crystal; theory; formation energy (reference: atom in c-Si) [eV]; activation energy for migration [eV]
Si diffusion step under +0.7% strain at a thick interface of SiO2 on (001)-oriented silicon (model A, O-Si⁴⁺-O route around site 18, Si-O-Si bridges at 136° and 129°); HSE06 (VASP, on a learned potential's structure); 4.15; 1.08